* zincblende Ge0.5Si0.5, substitutional Ga on the Ge site (Ga_Ge): hybrid DFT (HSE06) (remark: may be too deep; not checked against measurements) (0/1-) charge transition level above the VBM 0.12 eV, (0/1-) charge transition level below the CBM 0.97 eV